First-principles data

Calculations on substitutional Bi on the Se site in sphalerite ZnSe with hybrid DFT (HSE06) yield a distance from the Bi atom to its nearest neighbour, Zn (charge +3) of 2.75 Å, a displacement of the Bi atom from the lattice site (charge +3) of 1.12 Å, a distance from the Bi atom to its nearest neighbour, Zn (charge +1) of 2.65 Å, a displacement of the Bi atom from the lattice site (charge +1) of 0.06 Å, a distance from the Bi atom to its nearest neighbour, Zn (charge 0) of 2.58 Å and a displacement of the Bi atom from the lattice site (charge 0) of 0.05 Å.